In$_{0.5}$Ga$_{0.5}$As(110) (clean surface), surface As atom (bonded to 2 Ga and In, and to O of the adsorbate; 0.5 Å below the adsorbate-free surface's top heavy atom) beside reacted H2O2 (split into OH (on As) and OH (on Ga)), at a coverage of 0.69/nm²
functional: r2SCAN+rVV10
remark: the alloy is an ordered stand-in; other products may be lower
shortest As–Ga bond length: 2.49 Å
d$_{max}$(As–Ga): 2.50 Å
bond distance R(As–In): 2.66 Å
d(As–O_ads): 1.77 Å